(10-10) hexagonal Cu3Ti2Si surface [P63/mmc], 12.6 Å film | HSEsol | net moment 0.50 μB per atom